Computed values

Crystal; Symmetry; Case; Theory; Remark; Result
ZrNiAuAl(11-20) surface; P-3m1, no. 164; 10.6 Å thick; r2SCAN; -; "nearest-neighbor distance averaged over all atoms 2.529 Å; separation of the film's two opposite outermost atomic planes 8.874 Å; shortest nearest-neighbor distance 2.396 Å"
GaAl5P3Sb3; Pmm2, no. 25; neutral Ga on the P site (site 2 of 2), 24-atom supercell; SCAN; doubtful: the moment doesn't fit the electron count, so bands are partly filled on this k-mesh; "total magnetic moment per cell 0.553 μ_B; largest atomic spin magnetic moment 0.088 μ_B"
Ti2V4W3; P-3m1; (10-11) surface, 10.2 Å film; PBEsol; -; work function 3.7 eV
Hf5Ti2C7; P-1, no. 2; Ta-for-Hf substitution (site 3 of 3), site fraction 1/10; PBEsol; -; density of states N(E) averaged over approximately E_F ± 0.4 eV 0.168 states/eV per atom